Calculated properties

- bare Mo(110) surface, reaction Hf(NMe2)4 → C8H23HfN4* + H* (by C-H scission; Hf(NMe2)4 = tetrakis(dimethylamido)hafnium) at a full inhibitor layer of acetylacetone (enol) (bound by Hacac → C5H7O2* + ½ H2; 3.3 per nm²), less one molecule per cell,, lateral cell area: 1.54 nm²: rev-vdW-DF2//r²SCAN+rVV10 (remark: not checked against measurements; from a constrained structure, not a true saddle) energy of the transition state with respect to the separated reactants 0.22 eV, ΔE‡ (from the adsorbed state) 0.88 eV, increase in TS energy caused by the inhibitor, relative to the uninhibited surface, each at its best site 3.04 eV
- bare Ru(0001) surface, reaction [C2H3O2]* + Ru(EtCp)2 → EtCp* + [C2H3O2]Ru(EtCp)* (Ru(EtCp)2 = bis(ethylcyclopentadienyl)ruthenium) at a full inhibitor layer of acetic acid (bound by AcOH → C2H3O2* + ½ H2; 7.6 per nm²), less one molecule per cell,, lateral cell area: 1.57 nm²: rev-vdW-DF2//r²SCAN+rVV10 (remark: not checked against measurements; from a constrained structure, not a true saddle) energy of the transition state with respect to the separated reactants 4.39 eV, ΔE‡ (from the adsorbed state) 4.92 eV
- bare W(110) surface, reaction Hf(OtBu)4 → Hf(OtBu)3* + OtBu* (Hf(OtBu)4 = tetrakis(tert-butoxo)hafnium) at a full inhibitor layer of bis(dimethylamino)dimethylsilane (bound by SiMe2(NMe2)2 → SiC4H12N* + C2H6N*; 1.3 per nm²), lateral cell area: 1.48 nm²: r²SCAN+rVV10 (remark: not checked against measurements; from a constrained structure, not a true saddle; the inhibitors move aside, over an unknown barrier) energy of the transition state with respect to the separated reactants 2.34 eV, ΔE‡ (from the adsorbed state) 3.26 eV, increase in TS energy caused by the inhibitor, relative to the uninhibited surface, each at its best site 5.25 eV
- amorphous SiO2 with 4.1 OH per nm², reaction O-H* + Mo(PhEt)2 → O-Mo(PhEt)(PhEt·H)* (Mo(PhEt)2 = bis(ethylbenzene)molybdenum) at a full inhibitor layer of trimethoxy(propyl)silane (bound by Si(nPr)(OMe)3 + H* → SiC5H13O2* + CH4O; 2.8 per nm²), 1.45 nm² cell: rev-vdW-DF2//r²SCAN+rVV10 (remark: not checked against measurements; an unconfirmed saddle; one patch of a glass that a learned potential made; the slab has a lower form) energy of the transition state with respect to the separated reactants 3.57 eV, ΔE‡ (from the adsorbed state) 4.20 eV, increase in TS energy caused by the inhibitor, relative to the uninhibited surface, each at its best site 3.62 eV
- non-crystalline Si$_3$N$_4$ with 4.3 surface NH$_2$ and 4.3 surface NH per square nanometer, reaction WF6 → WF5* + F* at a full inhibitor layer of acetylacetone (enol) (bound by Hacac + NH2* → C5H7O2* + NH3; 3.4 per nm²), lateral cell area: 1.16 nm²: HSE06-D3(BJ)//r²SCAN+rVV10 (remark: not checked against measurements; from a constrained structure, not a true saddle; its edge-sharing tetrahedra may be unusually reactive; one patch of a glass that a learned potential made; the slab has a lower form) energy of the transition state with respect to the separated reactants 1.35 eV, ΔE‡ (from the adsorbed state) 1.69 eV, increase in TS energy caused by the inhibitor, relative to the uninhibited surface, each at its best site 1.84 eV
- Si$_{32}$P$_4$O$_{74}$ model of phosphosilicate glass with one phosphorus atom per eight silicon atoms, reaction Si-O + HF → Si-F + H-O of one molecule with one Si-O bond, search over bonds of this kind, lowest result: PBE0-D3(BJ) on r²SCAN+rVV10 geometries (remark: barely checked against measurements; the glass is a bond-switching model; probably about 0.2 eV too low, to judge by coupled cluster on molecules; the molecule may have easier ways to react) transition state energy E$_{TS}$ (referenced to the free gas and pristine glass) 0.56 eV
- bare TiN(100), reaction Ru(PhEt)(Et-chd) → Ru(PhEt)* + Et-chd* (Ru(PhEt)(Et-chd) = (1-ethyl-1,4-cyclohexadiene)(ethylbenzene)ruthenium) at a full inhibitor layer of aniline (bound by aniline → C6H6N* + ½ H2; 4.5 per nm²), less one molecule per cell,, 1.78 nm² cell: r²SCAN+rVV10 (remark: not checked against measurements; a higher saddle may lie on the way; from a constrained structure, not a true saddle) energy of the transition state with respect to the separated reactants 1.71 eV, increase in TS energy caused by the inhibitor, relative to the uninhibited surface, each at its best site 1.60 eV
- hydrogenated amorphous silicon carbonitride (SiCN:H) with 39% H (modelled as Si36N22C28H54), reaction Si-CH3 + CH3OH → Si-OCH3 + CH4 of one molecule with one Si-CH3 bond, at one 1.87 Å bond picked as typical, with the attacked Si bonded to 1 H and 3 C, and the leaving C to 3 H and 1 Si at angles of 105°, 113° and 114° to the bond: r²SCAN on r²SCAN+rVV10 geometries (remark: barely checked against measurements; the glass is a bond-switching model; probably about 0.2 eV too low, to judge by coupled cluster on molecules) transition state energy E$_{TS}$ (referenced to the free gas and pristine glass) 2.20 eV, transition-state energy above the molecule's lowest state beside the bond 2.53 eV
- amorphous Al2O3 with 7.2 OH per nm², reaction O-[C3H9Si]* + Mo(NMe2)4 → O-Mo(NMe2)3* + [C3H9Si]NMe2 (Mo(NMe2)4 = tetrakis(dimethylamido)molybdenum) at a full inhibitor layer of (dimethylamino)trimethylsilane (bound by SiMe3(NMe2) + H* → SiC3H9* + C2H7N; 2.7 per nm²), 1.11 nm² cell: optB88-vdW//r²SCAN+rVV10 (remark: not checked against measurements; one patch of a glass that a learned potential made; the slab has a lower form) energy of the transition state with respect to the separated reactants 1.42 eV, ΔE‡ (from the adsorbed state) 2.36 eV, ΔE, separated reactants → adsorbed products 1.09 eV, overall energy change of reaction from isolated reactants to isolated products 0.31 eV
- Nb$_2$O$_5$ in the amorphous state, reaction Nb-O + H2O → Nb-OH + H-O of one molecule with one Nb-O bond, single site chosen for a low-energy TS and product: bond length 1.86 Å, Nb under attack bound to 5 O, departing O bound to 2 Nb with a bond angle of 110°: PBE0-D3(BJ) on r²SCAN+rVV10 geometries (remark: barely checked against measurements; a learned potential made the glass; other bonds change too; probably about 0.2 eV too low, to judge by coupled cluster on molecules; the search is unsure in glasses with a metal; the attacked bond doesn't fully break; counted from a lower form of the glass) transition state energy E$_{TS}$ (referenced to the free gas and pristine glass) -0.23 eV
- OH-terminated amorphous HfO$_2$ (6.7 OH nm⁻²), reaction O-H* + MoO2Cl2 → O-MoO2Cl* + HCl at a full inhibitor layer of 3-hexyne (bound by hexyne + H* → C6H11*; 2.5 per nm²), lateral cell area: 1.19 nm²: HSE06-D3(BJ)//r²SCAN+rVV10 (remark: not checked against measurements; an unconfirmed saddle; one patch of a glass that a learned potential made) energy of the transition state with respect to the separated reactants 0.25 eV, ΔE‡ (from the adsorbed state) 0.76 eV, increase in TS energy caused by the inhibitor, relative to the uninhibited surface, each at its best site 1.41 eV
- bare Cu(111) surface, reaction Ru(EtCp)(NC4H4) → Ru(EtCp)* + NC4H4* (Ru(EtCp)(NC4H4) = (ethylcyclopentadienyl)(pyrrolyl)ruthenium), lateral cell area: 0.88 nm²: rev-vdW-DF2//r²SCAN+rVV10 (remark: r2SCAN+rVV10 missed its lab check on barriers) energy of the transition state with respect to the separated reactants 0.06 eV